DFT results

[RPBE//rev-vdW-DF2] layer of Cl adatoms on the (100) surface of CoSi with mixed Co-Si termination, lateral cell area: 1.17 nm² (remark: not checked against measurements; the surface itself rearranges): mean formation energy per adsorbate (8.5 per nm², against Cl2(g)) = -1.24 eV, mean formation energy per adsorbate (10.2 per nm², against Cl2(g)) = -1.01 eV, mean formation energy per adsorbate (11.1 per nm², against Cl2(g)) = -0.87 eV, mean formation energy per adsorbate (13.7 per nm², against Cl2(g)) = -0.52 eV
[optB88-vdW//rev-vdW-DF2] an adlayer of N(CH3)2 on Si-terminated ZrSi2(021) (axes c < a < b), 0.92 nm² cell (remark: not checked against measurements; the surface itself rearranges; a forced packing, past saturation): mean formation energy per adsorbate (6.6 per nm², against CH4(g), NH3(g) and H2(g)) = 1.74 eV